DFT results

CNH2–MoSi2(110) adsorption system (tetragonal substrate, molybdenum/silicon surface termination); rev-vdW-DF2; nearest surface Si distance from adsorbate C: 1.85 angstrom; nearest surface Mo distance from adsorbate C: 2.28 angstrom; nearest surface Mo distance from adsorbate N: 2.34 angstrom; carbon–nitrogen bond length in the adsorbate: 1.44 angstrom; nitrogen–hydrogen bond length in the adsorbate: 1.02 angstrom